DFT results

Task: estimate the r²SCAN ΔSCF on r²SCAN+rVV10 geometries result for a Cl atom (bonded to Si; accepting an H bond from N) of intact adsorbed SiH2Cl2 on amorphous Si3N4 with 4.3 NH2 and 4.3 NH per nm² (coverage 0.86 per nm²) (remark: its lab check passed, but had no case like this; one small patch, and a learned potential made the glass; the surface is metastable, as it has a lower form).
Answer: core-level Cl 2p3/2 binding energy (from the vacuum level of the adsorbate-free surface, calibrated to one measured line) 202.52 eV

Task: estimate the PBEsol ΔSCF on r²SCAN+rVV10 geometries result for a surface Cl atom (bonded to Sn of the adsorbate; 2.9 Å above the adsorbate-free surface's top heavy atom) beside reacted Sn(NMe2)4 (split into C4H12Cl2N2Sn (with Cl2 from the slab, with no bond to the surface) and 2 × C2H6N (on Si)) on Si(100)-(2×1):Cl with Cl–Si–Si–Cl dimers (coverage 0.85 × 10¹⁴ cm⁻²) (remark: its lab check passed, but had no case like this; other products may be lower).
Answer: core-level Cl 2p3/2 binding energy (from the vacuum level of the adsorbate-free surface, calibrated to one measured line) 203.71 eV

Task: estimate the RPBE ΔSCF on r²SCAN+rVV10 geometries result for a Cl atom (in Cl3MoO; bonded to Mo, and to Ru of the surface; one of 2 alike) of reacted MoOCl4 (split into Cl3MoO (on O and Ru) and Cl (on Ru)) on (2×2)-O/Ru(0001) (0.25 ML, hcp hollow) (coverage 0.99 × 10¹⁴ cm⁻²) (remark: its lab check passed, but had no case like this; other products may be lower).
Answer: core-level Cl 2p3/2 binding energy (from the Fermi level, calibrated to one measured line) 198.35 eV

Task: estimate the r²SCAN ΔSCF on r²SCAN+rVV10 geometries result for a Cl atom (in Cl2Mo; bonded to Mo, and to 2 Mo of the surface) of the adsorbed product of the step MoCl3* → MoCl2* + Cl* (earlier: MoCl5 dissociates at its bond to Cl, then the fragment gives Cl to the face) on clean Mo(110) surface (coverage 0.89 × 10¹⁴ cm⁻²) (remark: its lab check passed, but had no case like this; the product may have lower forms).
Answer: core-level Cl 2p3/2 binding energy (from the Fermi level, calibrated to one measured line) 199.50 eV

Task: estimate the r²SCAN ΔSCF on r²SCAN+rVV10 geometries result for a Cl atom (in ClMoO2; bonded to Mo) of reacted MoO2Cl2 (split into ClMoO2 (on Hf and O) and Cl (on Hf)) on non-crystalline HfO₂ carrying 6.7 fluorine atoms per nm² of surface (coverage 0.84 × 10¹⁴ cm⁻²) (remark: its lab check passed, but had no case like this; one small patch, and a learned potential made the glass; the surface is metastable, as it has a lower form; other products may be lower).
Answer: core-level Cl 2p3/2 binding energy (from the vacuum level of the adsorbate-free surface, calibrated to one measured line) 205.37 eV

Task: estimate the RPBE ΔSCF on r²SCAN+rVV10 geometries result for a Cl atom (bonded to Ti, and to 2 Rh of the surface; one of 2 alike) of intact adsorbed TiCl4 on clean Rh(111) surface (coverage 1.01 × 10¹⁴ cm⁻²) (remark: its lab check passed, but had no case like this).
Answer: core-level Cl 2p3/2 binding energy (from the Fermi level, calibrated to one measured line) 198.73 eV

Q: What does PBEsol ΔSCF on r²SCAN+rVV10 geometries give for a Cl atom (bonded to W, and to Ni of the surface) of intact adsorbed WOCl4 on pristine (010) facet of Pnma NiSi (smallest lattice constant b) (coverage 0.89 × 10¹⁴ cm⁻²) (remark: its lab check passed, but had no case like this; the thin slab distorts; the surface is metastable, as it has a lower form; at best metastable, as a reacted form is lower)?
A: The core-level Cl 2p3/2 binding energy (from the Fermi level, calibrated to one measured line) is 198.69 eV.

Task: estimate the RPBE ΔSCF on r²SCAN+rVV10 geometries result for a Cl atom (in ClSi; bonded to Si) of reacted SiH2Cl2 (split into ClSi (on Ru), 2 × H (on Ru) and Cl (on Al and Ru)) on bare RuAl(110) (coverage 1.00 per nm²) (remark: its lab check passed, but had no case like this; other products may be lower).
Answer: core-level Cl 2p3/2 binding energy (from the Fermi level, calibrated to one measured line) 199.18 eV

Q: What does PBEsol ΔSCF on r²SCAN+rVV10 geometries give for a Cl atom (bonded to 3 Cu of the surface) of reacted SiMeCl3 (split into CH3Cl2Si (on Cu) and Cl (on Cu)) on bare Cu(111) (coverage 1.14 per nm²) (remark: its lab check passed, but had no case like this; other products may be lower)?
A: The core-level Cl 2p3/2 binding energy (from the Fermi level, calibrated to one measured line) is 198.36 eV.

Q: What does r²SCAN ΔSCF on r²SCAN+rVV10 geometries give for a Cl atom (bonded to Zr, and to Ti of the surface; Cl-Zr 2.51 Å, Cl-surface Ti 2.45 Å; one of 2 alike) of intact adsorbed ZrCl4 on clean C54-TiSi₂(001) slab (coverage 0.64 × 10¹⁴ cm⁻²) (remark: its lab check passed, but had no case like this; the thin slab distorts; the surface is metastable, as it has a lower form; partly dissociated, with a bond stretched by over 18%)?
A: The core-level Cl 2p3/2 binding energy (from the Fermi level, calibrated to one measured line) is 199.20 eV.

Q: What does PBEsol ΔSCF on r²SCAN+rVV10 geometries give for a Cl atom (in Cl3Hf; bonded to Hf; one of 3 alike) of the adsorbed product of the step O-H* + HfCl4 → O-HfCl3* + HCl on dried amorphous SiO2, with strained, exposed Si and 1.4 free OH per nm² (coverage 0.69 per nm²) (remark: its lab check passed, but had no case like this; one small patch, and a learned potential made the glass; the surface is metastable, as it has a lower form; the product may have lower forms)?
A: The core-level Cl 2p3/2 binding energy (from the vacuum level of the adsorbate-free surface, calibrated to one measured line) is 205.34 eV.

Task: estimate the HSE06 ΔSCF on r²SCAN+rVV10 geometries result for a Cl atom (bonded to B) of intact adsorbed BCl3 on non-crystalline Al₂O₃ carrying 7.2 fluorine atoms per nm² of surface (coverage 0.90 × 10¹⁴ cm⁻²) (remark: its lab check passed, but had no case like this; one small patch, and a learned potential made the glass; the surface is metastable, as it has a lower form; partly dissociated, with a bond stretched by over 18%; at best metastable, as a reacted form is lower; a bond of the surface opens).
Answer: core-level Cl 2p3/2 binding energy (from the vacuum level of the adsorbate-free surface, calibrated to one measured line) 205.61 eV

Task: estimate the r²SCAN ΔSCF on r²SCAN+rVV10 geometries result for a Cl atom (bonded to Ga, and to Zn of the surface) of intact adsorbed GaCl3 on pristine am-InGaZnO₄ surface (coverage 0.86 × 10¹⁴ cm⁻²) (remark: its lab check passed, but had no case like this; one small patch, and a learned potential made the glass; partly dissociated, with a bond stretched by over 18%).
Answer: core-level Cl 2p3/2 binding energy (from the vacuum level of the adsorbate-free surface, calibrated to one measured line) 204.38 eV

Q: What does PBEsol ΔSCF on r²SCAN+rVV10 geometries give for a Cl atom (in Cl3Hf; bonded to Hf) of the adsorbed product of the step HfCl4 → HfCl3* + Cl* on bare rutile TiO2(110) (coverage 0.87 per nm²) (remark: its lab check passed, but had no case like this; the product may have lower forms)?
A: The core-level Cl 2p3/2 binding energy (from the vacuum level of the adsorbate-free surface, calibrated to one measured line) is 204.31 eV.

Task: estimate the RPBE ΔSCF on r²SCAN+rVV10 geometries result for a Cl atom (bonded to 3 Ir of the surface) of the adsorbed product of the step BCl3 → BCl2* + Cl* on clean Ir(111) surface (coverage 0.98 × 10¹⁴ cm⁻²) (remark: its lab check passed, but had no case like this; the product may have lower forms).
Answer: core-level Cl 2p3/2 binding energy (from the Fermi level, calibrated to one measured line) 198.84 eV